At the LAK level, Li4Cd2SnPd [P4/mmm] (remark: doubtful: it includes the strain energy of another functional's geometry) shows a ΔE_mix vs. Fm3̄m Li₂CdPd and Fm3̄m Li₂CdSn of 21.09 meV per atom.